According to rev-vdW-DF2, the band of the symmetric N-H stretch of NH2 bonded to Hf (one mode per cell) at the reacting site after the step N-HfCl3* + NH3 → N-HfCl2(NH2)* + HCl (earlier: HfCl4 binds at N-H and loses Cl as HCl) on β-Si3N4(0001) (NH2: 6.0 nm⁻², NH: 6.0 nm⁻²) (1.5 nm² cell) (remark: such values missed their lab check in r2SCAN+rVV10; the product may have lower forms) has a harmonic wavenumber of 3342 1/cm.
At the PBEsol at r²SCAN's lattice level, the Sb_{Si}–O_{i} pair in Si (silicon) (charge +1, C1 but nearly Cs symmetry, local vibrational mode: the 2nd highest of 2, mostly of atoms other than the defect's O) shows a harmonic wavenumber for a supercell of 64 lattice sites with single-k-point sampling of 609 1/cm.
At the PBEsol level, the band of the O-H stretch of hydrogen-bonded OH bonded to two Sr and Ti (4 modes per cell) on hydroxylated tetragonal SrTiO3(001), SrO-ended, with 3.3 OH that bridge two Sr and 3.3 lattice OH per nm² (1.2 nm² cell) (remark: such values missed their lab check in r2SCAN+rVV10; the real surface's full reconstruction is left out) shows a mean harmonic wavenumber weighted by IR intensity of 2470 1/cm.
At the HSE06 at r²SCAN's lattice level, the Si_{C}–C_{i} pair in 4H-silicon carbide (4H polytype, charge 0, C1 symmetry, local vibrational mode: the highest of 3, mainly a stretch of C-C) shows a harmonic wavenumber of 1279 1/cm.
At the r²SCAN+rVV10 level, a loss peak (mostly the Ge-H stretch of GeH bonded to three Ge) in the infrared difference spectrum (after less before, reacting groups only, field normal to the surface, 20 cm-1 line width) of the step SiH4(g) → SiH3* + H* (at two bonded surface atoms (bare Ge and bare Ge)) on otherwise H-covered Ge(110) (1.4 nm² cell) (remark: the product may have lower forms) shows a harmonic wavenumber of 2018 1/cm.
At the rev-vdW-DF2 level, the band of the antisymmetric Ge-H stretch of GeH3 bonded to Si (one mode per cell) at the reacting site after the step GeH4(g) → GeH3* + H* (at the two atoms of one dimer (bare Si and bare Si)) on clean Si0.5Ge0.5(001)-2×1 (2.5 nm² cell) (remark: the product may have lower forms) shows a harmonic wavenumber of 2064 1/cm.
At the PBEsol at r²SCAN's lattice level, the H_{i}–H_{i} pair in theta-alumina (charge 0, Cs symmetry, local vibrational mode: the 3rd highest of 5, a rattling of H2 mixed with its rotation, which is far from harmonic) shows a harmonic wavenumber of 1088 1/cm.
According to HSE06 at r²SCAN's lattice, interstitial O next to interstitial O in α-quartz SiO2 (P3221) (charge -2, C1 symmetry, local vibrational mode: the only one found about its light atoms, shared by the defect's O and O, in a phonon gap) (remark: its lab check passed, but had no case like this; further local modes may be missing) has a harmonic wavenumber of 1014 1/cm.
At the HSE06 at r²SCAN's lattice level, an O_{i} center in diamond (carbon) (charge 0, C2 symmetry, local vibrational mode: the highest of 2 found about its light atoms, an asymmetric C-O-C stretch) shows a harmonic wavenumber of 1974 1/cm.
According to PBEsol, a H_{i} center in h-boron nitride (#194) (at the measured lattice, charge -1, C3v symmetry, local vibrational mode: the only one, mainly a stretch of B-H) has a harmonic wavenumber of 2464 1/cm.
At the PBEsol level, the band of the Co-S stretch of S bonded to C and three Co (mixed with the motion of the slab's own bonds; one mode per cell) at the reacting site after the step EtSH → SEt* + H* (EtSH dissociates at a bond to H) on Co(0001) with no preadsorbed species (0.8 nm² cell) (remark: such values missed their lab check in r2SCAN+rVV10; the product may have lower forms) shows a harmonic wavenumber of 343 1/cm.
According to ωB97X-D3(BJ), gaseous SbF2⁺ (singlet, cation of: antimony difluoride) has an ω_harm (mode 1 of 3, numbered by increasing wavenumber) of 231 1/cm, an ω_harm (mode 2 of 3, numbered by increasing wavenumber) of 738 1/cm and an ω_harm (mode 3 of 3, numbered by increasing wavenumber) of 752 1/cm.
At the PBEsol at r²SCAN's lattice level, the W_{In}–O_{i} pair in InGaZnO4 (IGZO) (#10) (Ga and Zn ordered in rows, charge +3, C1 symmetry, local vibrational mode: the only one found about its light atoms, mainly a stretch of O-O) (remark: its lab check passed, but had no case like this; further local modes may be missing) shows a harmonic wavenumber of 979 1/cm.
At the RPBE at r²SCAN's lattice level, the Al_{Si}–H_{i} pair in hafnon (hafnium silicate) (charge 0, C1 symmetry, local vibrational mode: the highest of 4, mainly a stretch of O-H) (remark: rough, as the stretch pulls hard on its neighbours) shows a harmonic wavenumber of 3254 1/cm.
According to r²SCAN+rVV10, the band of the antisymmetric stretch of H bonded to two Ga (mixed with the symmetric stretch of H bonded to two Ga; one mode per cell) at the reacting site after the step H2O(g) → OH* + H* (at an adatom and the nearest rest atom (bare Ga and bare Ga)) on clean GaN(0001)-2×2 with Ga adatoms (1.0 nm² cell) (remark: the product may have lower forms) has a harmonic wavenumber of 1372 1/cm and a harmonic freq. (deuterated, H → D) of 971 1/cm.
According to PBEsol, the band of the In-F stretch of F bonded to two In (4 modes per cell) on fluorinated bixbyite In2O3(111), with 10.1 F per nm² (1.8 nm² cell) (remark: such values missed their lab check in r2SCAN+rVV10; one of several forms of this termination; noisy force constants; less sure, as it couples to atoms that were held) has a mean harmonic wavenumber weighted by IR intensity of 420 1/cm.